Simulation summary

Q: What does r²SCAN give for one added atom of tin in Ta2AlC [P6_3/mmc] (having taken the site of one Al, which it pushed off)?
A: The local magnetic moment on Sn is 0 Bohr magnetons, the relaxation volume ΔV_rel is 17.1 Å3, the shortest tin-tantalum distance is 2.86 Å and the shortest tin-aluminum distance is 3.10 Å.

Task: estimate the RPBE//r2SCAN+rVV10 result for the reaction Si-H* + Cu(hfac)(vtms) → Si-Cu(vtms)* + Hhfac (ligand exchange on a hydrogen-ended surface; vtms = vinyltrimethylsilane) on Si(100)-(2×1), with one H on each dimer atom (1.18 nm² cell) (remark: not checked against measurements; crowded by its periodic images).
Answer: E_a (from the adsorbed state) 1.43 eV, energy of the transition state with respect to the infinitely separated reactants 1.92 eV and activation barrier for the reverse reaction, starting from the adsorbed products 0.23 eV

Task: estimate the HSE result for the complex formed by an O vacancy and substitutional Mg on the Hf site in HfO2 [Pca2_1] (charge -1, spin 1/2, on the O site with 3 Hf at a mean 2.10 Å, about C1 symmetry, nucleus: Hf with 7 O at 2.04 to 2.27 Å, 3.52 Å from the atom with the most spin) (remark: hardly checked against measurements for such a metal; the electron may be partly the host's own; the orbital term is left out, and may be large; the isotropic part lacks core polarization).
Answer: smallest-magnitude principal value of the ¹⁷⁷Hf hyperfine tensor 21.2 MHz, principal component of A(¹⁷⁷Hf) with the second-largest magnitude 21.9 MHz and hafnium-177 hyperfine interaction tensor eigenvalue farthest from zero 23.3 MHz

Task: estimate the PBE0-D3(BJ)//ωB97X-D3(BJ) result for the reaction of WCl2I3 with HI to form WClI4 and HCl in the gas phase (remark: the same calculation in ωB97M-V missed its lab check on transition metals' reaction enthalpies; strong spin-orbit coupling is left out).
Answer: molar reaction enthalpy Δ_rH at T = 298 K -1.1 kJ/mol